At the r²SCAN+rVV10 level, La-V co-doped m-HfO2 (P21/c), 9.38 cat% La and 9.38 cat% V (σ = 0, single SQS configuration, Hf26La3V3O64) shows an ECN(La) of 6.4, an average bond distance of La to its bonded neighbors of 2.349 angstrom, an ECN(Hf) of 6.4, an average bond distance of Hf to its bonded neighbors of 2.120 angstrom, an ECN(V) of 4.4 and an average bond distance of V to its bonded neighbors of 1.813 angstrom.

At the HSE06 ΔSCF on r²SCAN+rVV10 geometries level, a surface Sn atom (bonded to 5 O, and to O of the adsorbate; 2.0 Å below the adsorbate-free surface's top heavy atom) beside the adsorbed product of the step OH* + CF3COOH → O2CCF3* + H2O on hydroxylated rutile SnO2(110) with 4.7 terminal and 4.7 bridging OH per nm² (surface coverage 0.78 nm⁻²) (remark: its lab check passed, but had no case like this; the product may have lower forms) shows a Sn 3d5/2 BE shift from the substrate signal of 0.30 eV.

According to r²SCAN+rVV10, a tetragonal P4mm PbZr0.5Ti0.5O3(001) slab between two TiN(001) contacts held at the same potential (16 cation planes thick, ending in (Zr,Ti)O2 below and PbO above, ordered alloy, rock-salt TiN strained to fit the film, abrupt single-domain model, polarized away from the top interface, at the interface that the polarization points away from) (remark: not checked against measurements; the electrode is strained by up to 5.5%) has a distance along the interface normal from the film's last cations to the 1st electrode layer of 2.82 angstrom, a first-layer buckling of the electrode of 0.78 angstrom, an area-normalized Bader charge of the adjacent half-electrode of 2.85 e/nm², a mean QTAIM charge of the outermost O atoms in the film of -1.22 e and a maximum height of the film's O atoms above its outermost cation plane of 0.59 angstrom.

According to harmonic transition-state theory on RPBE//rev-vdW-DF2, the reaction SiH2Cl2* → SiH2Cl* + Cl* on Si-terminated NbSi2(10-12) precovered with 7.8 CH3 per nm² (supercell area of 1.53 nm²) (remark: the surface itself rearranges; the layer rearranges into a higher form than its reference, and a lower one may exist; may include a further rebuilding of the surface; any barrier to entering the layer is left out) has a common logarithm of the reaction probability per surface collision from the gas phase at 300 °C, layer blocking not included of -23.7.